DFT results

amorphous ternary oxide containing indium and zinc in a mole ratio of 2 to 1, O atom (bonded to 3 In and 1 Zn; to 2 In and 1 Zn without the defect; 2.87 Å from the defect) at an O vacancy (charge +2; the missing O was bonded to 3 In and 1 Zn; nearest metals Zn at 1.9 Å, In at 2.1 Å, In at 2.4 Å, In at 2.9 Å and In at 3.3 Å) / LAK on r2SCAN geometries (remark: such values missed their lab check; a learned potential made the glass; includes a lasting rearrangement of the glass; the sign means little, as η is near 1) / nuclear quadrupole coupling constant C_Q of ¹⁷O 1.93 MHz
amorphous In-Ga-Zn-O (In:Ga:Zn = 2:1:1), O atom (bonded to 2 In and 1 Ga at 1.80 to 2.21 Å), defect-free, quenched sample 5 / HSE06 on r2SCAN geometries (remark: such values missed their lab check; a learned potential made the glass) / nuclear quadrupole coupling constant C_Q of ¹⁷O 5.39 MHz
amorphous In-Ga-Zn-O (In:Ga:Zn = 2:1:2), O atom (bonded to 2 Ga and 2 Zn; 2.77 Å from the defect) at an O vacancy (charge 0; the missing O was bonded to 1 In and 2 Ga; nearest metals Ga at 1.6 Å, Ga at 1.6 Å, In at 2.7 Å, Ga at 3.2 Å and Zn at 3.3 Å) / LAK on r2SCAN geometries (remark: such values missed their lab check; a learned potential made the glass) / nuclear quadrupole coupling constant C_Q of ¹⁷O -3.03 MHz
amorphous In-Ga-Zn-O (In:Ga:Zn = 5:1:3), O atom (bonded to 3 In at 2.03 to 2.17 Å), defect-free, quenched sample 4 / r2SCAN (remark: such values missed their lab check; a learned potential made the glass) / nuclear quadrupole coupling constant C_Q of ¹⁷O 4.63 MHz / EFG asymmetry parameter η 0.74